DFT results

Calculations on a chemically disordered alloy of MoxSn1−xNi3 (x = 0.5) (space group Pmmn) with DFT-r2SCAN yield a mean nearest neighbour distances (Mo–Ni) of 2.55 Å and a mean nearest neighbour distances (Sn–Ni) of 2.61 Å.

Calculations on a chemically disordered alloy of ScxV1−xN (x = 0.5) (space group Fm-3m) with DFT-r2SCAN yield a mean nearest neighbour distances (Sc–N) of 2.19 Å and a mean nearest neighbour distances (V–N) of 2.14 Å.

With DFT-r2SCAN, we obtain for a chemically disordered alloy of YSi1−xGax (x = 0.5) (space group Cmcm) a mean nearest neighbour distances (Si–Si) of 2.49 Å, a mean nearest neighbour distances (Si–Ga) of 2.54 Å and a mean nearest neighbour distances (Ga–Ga) of 2.57 Å.

Calculations on a random alloy of Cr0.75Ru0.25O2 (space group P42/mnm) with r2SCAN+U yield a mean nearest neighbour distances (Cr–O) of 1.93 Å and a mean nearest neighbour distances (Ru–O) of 1.93 Å.

Calculations on a chemically disordered alloy of Mg(TaxBi1−x)2O6 (x = 0.107) (space group P4_2/mnm) with DFT-r2SCAN yield a mean nearest neighbour distances (Ta–O) of 2.00 Å and a mean nearest neighbour distances (Bi–O) of 2.10 Å.

With DFT-r2SCAN, we obtain for a random alloy of Ta1.5Nb0.5O5 (space group C2/c) a mean nearest neighbour distances (Ta–O) of 2.00 Å and a mean nearest neighbour distances (Nb–O) of 2.01 Å.

Calculations on a chemically disordered alloy of ZnxCd1−xTiO3 (x = 0.25) (space group R-3) with DFT-r2SCAN yield a mean nearest neighbour distances (Zn–O) of 2.19 Å and a mean nearest neighbour distances (Cd–O) of 2.30 Å.

Calculations on a random alloy of ScNb0.65Ta0.35O4 (space group P2/c) with DFT-r2SCAN yield a mean nearest neighbour distances (Nb–O) of 2.01 Å and a mean nearest neighbour distances (Ta–O) of 2.00 Å.

With DFT-r2SCAN, we obtain for a random alloy of GdAl0.25Ga0.75O3 (space group Pnma) a mean nearest neighbour distances (Al–O) of 1.93 Å and a mean nearest neighbour distances (Ga–O) of 1.98 Å.

Calculations on a chemically disordered alloy of Ag0.75Cu2.25PS4 (space group Pmn2_1) with DFT-r2SCAN yield a mean nearest neighbour distances (Ag–S) of 2.50 Å and a mean nearest neighbour distances (Cu–S) of 2.31 Å.

With DFT-r2SCAN, we obtain for a chemically disordered alloy of Zr5Si1.5Ir1.5 (space group P6_3/mcm) a mean nearest neighbour distances (Zr–Si) of 2.87 Å, a mean nearest neighbour distances (Zr–Ir) of 2.87 Å, a mean nearest neighbour distances (Si–Si) of 3.36 Å, a mean nearest neighbour distances (Si–Ir) of 3.36 Å and a mean nearest neighbour distances (Ir–Ir) of 3.12 Å.

With r2SCAN+rVV10, we obtain for a chemically disordered alloy of Cu2CdGeTe3.6Se0.4 (space group I-42m) a mean nearest neighbour distances (Cu–Te) of 2.56 Å, a mean nearest neighbour distances (Cu–Se) of 2.42 Å, a mean nearest neighbour distances (Cd–Te) of 2.82 Å, a mean nearest neighbour distances (Cd–Se) of 2.68 Å, a mean nearest neighbour distances (Ge–Te) of 2.62 Å and a mean nearest neighbour distances (Ge–Se) of 2.45 Å.